[HISS] InGaZnO4 (P2/m), N on O's site, with its cations ordered, on the O site with 2 Ga + 2 Zn neighbours at a mean 2.03 Å, net spin 1 μB at charge 0 and 0 μB at charge -1 (remark: such barriers missed their lab check, and real ones can be far lower): classical electron capture barrier at charge 0 from the configuration coordinate diagram = 0.00 eV, Marcus barrier for electron capture in charge state 0 = 0.00 eV, classical barrier for hole capture at charge state -1 (configuration-coordinate diagram) = 0.89 eV, hole capture barrier from Marcus theory (initial charge state -1) = 0.43 eV
[r²SCAN with HSE06 band edges] GeSi3 (P-4m2), Co on Ge's site, an ordered alloy (remark: this method missed its lab check): most positive stable charge state = 1 e, q_min (lowest stable charge state) = -1 e
[RPBE//rev-vdW-DF2] decomposition of CH3NCCH2* to CH3NCCH* and H* on the Sc/Si-terminated (010) surface of ScSi indexed with c < a < b (remark: not checked against measurements): reaction energy with each species adsorbed separately = -0.19 eV
[HSE06 hybrid DFT] sinoite (Si2ON2), point defect Ru_Si: zero-phonon line energy E_ZPL for capture of a hole by the defect with charge -1 = 3.58 eV, Franck-Condon shift d_FC for capture of a hole by a center of charge -1 = 1.15 eV, ⟨ħω⟩ (h⁺ capture, initial q = -1) = 81 meV, lower bound to the Huang-Rhys S factor for hole capture at a centre in charge state -1 = 14.2, crossing-point barrier for nonradiative multiphonon hole capture by the center in charge state -1 = 1.28 eV, photoluminescence peak energy for radiative recombination of a valence-band hole with the defect in charge state -1 = 2.43 eV